Calculated properties

[v2-sregTM] CuBSi4N4 (P-43m) (remark: doubtful: the gap is so narrow that the bands may be inverted): hole effective mass (harmonic mean over directions) = 1.209 m_0
[HSE06] Lu2 Mg1 O4 (No. 64) (remark: doubtful): hole effective mass (harmonic mean over directions) = 1.054 m_0
[rev-vdW-DF2] Hf4ZrS6Se4 (P3m1), at 0.5 GPa: hole effective mass (harmonic mean over directions) = 0.306 m_0
[WC] cubic double perovskite strontium aluminum tantalate (remark: doubtful): hole effective mass (harmonic mean over directions) = 1.139 m_0
[r2SCAN] Al3 Ga1 In1 P5 (No. 160): hole effective mass (harmonic mean over directions) = 0.361 m_0
[PBEsol] SrPbHf2O6 (P4/mmm) (remark: doubtful): hole effective mass (harmonic mean over directions) = 1.502 m_0
[PBEsol] Al3 Ga2 P8 Sc3 (No. 35), +1.6% biaxial strain in the (001) plane, other dimensions held: hole effective mass (harmonic mean over directions) = 1.517 m_0, strain energy = 5.269 meV atom⁻¹, avg. in-plane stress (+ = tension) = 2.401 GPa
[rVV10] C4H6N6O3 (C2/c), at 4 GPa (remark: doubtful): hole effective mass (harmonic mean over directions) = 3.282 m_0
[r2SCAN+rVV10+SOC] C2HCl5 (Pnma), at 1.5 GPa: hole effective mass (harmonic mean over directions) = 2.618 m_0
[r2SCAN] F6 In1 Tl1 (No. 148) (remark: doubtful: it relaxed to a cell whose proportions differ from the given one's by over 8%): hole effective mass (harmonic mean over directions) = 2.192 m_0
[r2SCAN+rVV10] Be2 S7 Zn5 (No. 160), +3% biaxial strain in the (0001) plane: hole effective mass (harmonic mean over directions) = 0.569 m_0, strain energy = 16.36 meV atom⁻¹, avg. in-plane stress (+ = tension) = 4.668 GPa
[r2SCAN+D3(BJ)] Al2 As4 In3 Sb1 (No. 160): hole effective mass (harmonic mean over directions) = 0.132 m_0
[HSEsol] Cl3 Cu1 Na2 (No. 139) (remark: doubtful): hole effective mass (harmonic mean over directions) = 1.215 m_0
[PBEsol+D3(BJ)] C6H22Br4N2Sn (P-1): hole effective mass (harmonic mean over directions) = 2.770 m_0
[r2SCAN+rVV10] C22H12S4 (No. 2), at 1 GPa: hole effective mass (harmonic mean over directions) = 3.310 m_0
[HSE06] Mg6Te5Se (C2/m) (remark: doubtful): hole effective mass (harmonic mean over directions) = 0.529 m_0
[LDA] tetrabromosilane (No. 217), at 2 GPa: hole effective mass (harmonic mean over directions) = 1.139 m_0
[r2SCAN] half-Heusler TiPtGe (F-43m), -1.2% biaxial strain in the (110) plane: hole effective mass (harmonic mean over directions) = 0.640 m_0, strain energy = 4.692 meV atom⁻¹, avg. in-plane stress (+ = tension) = -3.651 GPa
[LDA] Ge1 Li2 Se4 Sr1 (No. 121): hole effective mass (harmonic mean over directions) = 0.553 m_0
[HSE06+D3] CO2 (Pa-3) (remark: doubtful): hole effective mass (harmonic mean over directions) = 5.114 m_0
[PBEsol] titanium orthosilicate (No. 65): hole effective mass (harmonic mean over directions) = 1.777 m_0, G_Hill = 149.7 GPa, Young's modulus (Voigt–Reuss–Hill average) = 375.9 GPa, ν (Hill average) = 0.256, longitudinal sound velocity v_l (polycrystalline) = 10.36 km/s
[r2SCAN+D3(BJ)] Ge1 Se1 Te3 Ti1 (No. 36): hole effective mass (harmonic mean over directions) = 0.590 m_0
[HLE17] Ge2 S3 Se1 (No. 8) (remark: doubtful): hole effective mass (harmonic mean over directions) = 2.384 m_0
[SG4] Pb1 Te2 Zn1 (No. 160), +2% biaxial strain in the (0001) plane: hole effective mass (harmonic mean over directions) = 0.410 m_0